First-principles data

1. ThPb3K2F12 (space group P-6, no. 174), element: F: PET-MAD, harmonic, on a structure that the potential relaxed and DFT didn't single-axis rms vibrational amplitude of fluorine at 298 K with a machine learning interatomic potential 0.132 angstrom